First-principles data

formula & symmetry & theory & remark & result \\
\hline
OsPt5 & Cmmm & HISS & - & theoretical band gap 0.00 eV \\
ZnAl2Te4 (zinc aluminum telluride) & P-42m & r2SCAN & - & theoretical band gap 1.99 eV \\
CuPdIn & C2/m & HSE06 & - & volume 16.0 Å³/atom \\
CaCd2In & Fm-3m & PBEsol & doubtful & mean Fermi velocity 10.55 10⁵ m/s \\